First-principles data

Within r2SCAN, AgPd2Mg (space group I4/mmm) is found to have a magnetic moment of 0.00 μ_B/atom.
Within r2SCAN+rVV10, Rb2SnSi3O9 (space group P63/m) is found to have a formation enthalpy of -2.74 eV atom⁻¹.
Interstitial Fe in MgTe (space group F-43m) was studied in r2SCAN+rVV10, against HSE06's band edges, where its defect donor level below the conduction band edge equals 0.64 eV, its acceptor ionisation energy (EA − EV) equals 2.95 eV and its distance of the deepest charge transition level from the closer band edge equals 0.64 eV.
beta-MoB (space group Cmcm) was studied in r2SCAN, where its r2SCAN full-QHA average linear CTE at room temperature equals 5.7 ppm/K and its fraction of the positive contribution to thermal expansion canceled by modes with negative Grüneisen parameters at room temperature (r2SCAN) equals 0.00 %.
Within r2SCAN, Al2Ca5Sb6 (space group Pbam) is found to have a formation enthalpy of -0.95 eV atom⁻¹.
Within r2SCAN+rVV10, the (010) facet of InSbO4 (indium antimonate) (space group Cmmm) is found to have an IE (semilocal DFT) of 7.96 eV and an electron affinity (semilocal DFT) of 6.30 eV.
NaCl-type scandium phosphide was studied in r2SCAN, where its r2SCAN electron-phonon resistivity at room temperature in the lowest-resistivity direction equals 15.92 micro-ohm cm, its ratio of the largest to the smallest principal resistivity calculated with r2SCAN equals 1.00, its phonon-limited resistivity at 77 K from the Ziman formula (r2SCAN) equals 0.88 micro-ohm cm, its phonon-limited temperature coefficient of resistivity α (r2SCAN, 300 K) equals 0.434 % per K, its Drude relaxation time at room temperature (r2SCAN) equals 42.2 fs and its ħω_p (r²SCAN) equals 2.70 eV.
Within the study of a defect in HSE06 (with r2SCAN's lattice and size correction), Cl on O's site in monticellite (CaMgSiO4) (space group Pnma) is found to have a donor level below the CBM (HSE06) of 1.54 eV, an EA − E_VBM of the defect (HSE06) of 5.15 eV and a HSE06 depth of the defect's deepest level from the nearer band edge of 1.54 eV.
Hf3CN2 (space group Immm) was studied in PBEsol, where its compression modulus equals 272 GPa.
Within r2SCAN, Bi2Sr (space group P21/m) is found to have a compression modulus of 31 GPa.
Within HSE06, LiCuTe (space group F-43m) is found to have a calculated Eg of 1.99 eV.
Ga5Fe2 (space group P4/mbm) was studied in r2SCAN, where its V/N equals 14.5 Å³/atom.
MoZrC2 (space group P63/mmc) was studied in r2SCAN, where its magnetic moment equals 0.00 μ_B/atom.
HgMgS2(001) surface (space group P-4m2) was studied in r2SCAN+rVV10, where its electron affinity (semilocal DFT) equals 4.70 eV and its IE (semilocal DFT) equals 6.21 eV.
AlGaTi2(111) surface (space group P4/mmm) (slab: large) was studied in RPBE, where its RPBE adsorption energy of Cl equals -2.023 eV.
Within r2SCAN, Hf8C4N3(010) surface (space group C2/m) is found to have a r²SCAN adsorption energy E_ads of molecularly adsorbed H2O of -0.73 eV.
Within the study of doping limits (r2SCAN, against HSE06's band edges), α-gallium(III) oxide is found to have a CBM energy minus n-type Fermi-level pinning energy of -0.34 eV and a p-type Fermi level limit above Ev of 1.11 eV.
A cadmium-for-titanium substitution in Ti3Sr2O8 (space group C2/m) was studied in r2SCAN, against HSE06's band edges, where its defect donor level below the conduction band edge equals 3.35 eV, its acceptor ionisation energy (EA − EV) equals 1.15 eV and its distance of the deepest charge transition level from the closer band edge equals 1.25 eV.
Within r2SCAN+rVV10, the (101) surface of chalcopyrite CuInS2 (space group I-42d) is found to have a surface energy per unit area of 0.68 J m⁻².
Within r2SCANh, SnTi3Zr4Pb8O24 (space group I4mm) is found to have a formation enthalpy of -2.50 eV atom⁻¹.
Within r2SCAN, the (001) surface of Ti5Ir (space group Cmmm) is found to have a surface energy per unit area of 2.03 J m⁻².
Within r2SCAN, ZnBa2TeO6 (space group Fm-3m) (remark: no self-trapped carrier was found) is found to have an electron self-trapping energy of 0.00 eV.
GaZn2Ca (space group Amm2) was studied in r2SCAN, where its magnetic moment equals 0.00 μ_B/atom.
Within r2SCAN+rVV10, CuCaSb (space group P63/mmc) is found to have a magnetic moment of 0.00 μ_B/atom.